Computed values

Formula, Case, Method, Result
isolated neutral Sc–Au diatomic system, "lowest electronic state found, spin-unrestricted", scalar-relativistic r2SCAN, mean-square total spin ⟨S²⟩ at a distance of 0.3 Å 6.01; mean-square total spin ⟨S²⟩ at a distance of 0.35 Å 0.00; mean-square total spin ⟨S²⟩ at a distance of 0.4 Å 0.00; mean-square total spin ⟨S²⟩ at a distance of 0.45 Å 0.00; mean-square total spin ⟨S²⟩ at a distance of 0.5 Å 6.01; mean-square total spin ⟨S²⟩ at a distance of 0.6 Å 6.00
isolated neutral Ar–Zn diatomic system, "lowest electronic state found, spin-unrestricted", scalar-relativistic r2SCAN, mean-square total spin ⟨S²⟩ at a distance of 1.8 Å 0.00; mean-square total spin ⟨S²⟩ at a distance of 2 Å 0.00; mean-square total spin ⟨S²⟩ at a distance of 2.2 Å 0.00; mean-square total spin ⟨S²⟩ at a distance of 2.4 Å 0.00; mean-square total spin ⟨S²⟩ at a distance of 2.6 Å 0.00; mean-square total spin ⟨S²⟩ at a distance of 2.8 Å 0.00
isolated neutral Os–Bi diatomic system, "lowest electronic state found, spin-unrestricted", scalar-relativistic r2SCAN, mean-square total spin ⟨S²⟩ at a distance of 0.45 Å 1.75; mean-square total spin ⟨S²⟩ at a distance of 0.5 Å 0.75; mean-square total spin ⟨S²⟩ at a distance of 0.6 Å 0.75; mean-square total spin ⟨S²⟩ at a distance of 0.7 Å 0.76; mean-square total spin ⟨S²⟩ at a distance of 0.8 Å 0.76; mean-square total spin ⟨S²⟩ at a distance of 0.9 Å 0.76
an isolated pair of neutral F and Co atoms, "lowest electronic state found, spin-unrestricted", scalar-relativistic r2SCAN, mean-square total spin ⟨S²⟩ at a distance of 0.125 Å 0.00; mean-square total spin ⟨S²⟩ at a distance of 0.15 Å 2.01; mean-square total spin ⟨S²⟩ at a distance of 0.2 Å 2.01; mean-square total spin ⟨S²⟩ at a distance of 0.25 Å 0.00; mean-square total spin ⟨S²⟩ at a distance of 0.3 Å 0.00; mean-square total spin ⟨S²⟩ at a distance of 0.35 Å 2.04
isolated neutral Kr–Ba diatomic system, "lowest electronic state found, spin-unrestricted", scalar-relativistic r2SCAN, mean-square total spin ⟨S²⟩ at a distance of 1.4 Å 2.39; mean-square total spin ⟨S²⟩ at a distance of 1.5 Å 2.00; mean-square total spin ⟨S²⟩ at a distance of 1.6 Å 2.00; mean-square total spin ⟨S²⟩ at a distance of 1.8 Å 0.00; mean-square total spin ⟨S²⟩ at a distance of 2 Å 0.00; mean-square total spin ⟨S²⟩ at a distance of 2.2 Å 0.00
isolated neutral C–Mg diatomic system, "lowest electronic state found, spin-unrestricted", scalar-relativistic r2SCAN, mean-square total spin ⟨S²⟩ at a distance of 0.3 Å 2.01; mean-square total spin ⟨S²⟩ at a distance of 0.35 Å 2.01; mean-square total spin ⟨S²⟩ at a distance of 0.4 Å 2.03; mean-square total spin ⟨S²⟩ at a distance of 0.45 Å 2.02; mean-square total spin ⟨S²⟩ at a distance of 0.5 Å 2.01; mean-square total spin ⟨S²⟩ at a distance of 0.6 Å 2.01
isolated neutral Y–Ir diatomic system, "lowest electronic state found, spin-unrestricted", scalar-relativistic r2SCAN, mean-square total spin ⟨S²⟩ at a distance of 0.8 Å 0.27; mean-square total spin ⟨S²⟩ at a distance of 0.9 Å 0.00; mean-square total spin ⟨S²⟩ at a distance of 1 Å 0.00; mean-square total spin ⟨S²⟩ at a distance of 1.1 Å 0.00; mean-square total spin ⟨S²⟩ at a distance of 1.2 Å 0.00; mean-square total spin ⟨S²⟩ at a distance of 1.3 Å 0.00
isolated neutral La–Au diatomic system, "lowest electronic state found, spin-unrestricted", scalar-relativistic r2SCAN, mean-square total spin ⟨S²⟩ at a distance of 0.9 Å 2.03; mean-square total spin ⟨S²⟩ at a distance of 1 Å 2.01; mean-square total spin ⟨S²⟩ at a distance of 1.1 Å 2.02; mean-square total spin ⟨S²⟩ at a distance of 1.2 Å 2.03; mean-square total spin ⟨S²⟩ at a distance of 1.3 Å 2.02; mean-square total spin ⟨S²⟩ at a distance of 1.4 Å 2.02